Calculated properties

| crystal | symmetry | method | result |
|---|---|---|---|
| monoclinic Sc4FeTe | C2/c, no. 15 | DFT (r2SCAN) | states at Fermi level with spin-orbit coupling 0.48 per eV per atom |
| orthorhombic Li6NI2F | Pmmn, no. 59 | hybrid DFT (HSE06) | calculated least direct gap 3.30 eV; calculated band gap with spin-orbit coupling 3.16 eV; calculated least direct gap with spin-orbit coupling 3.25 eV |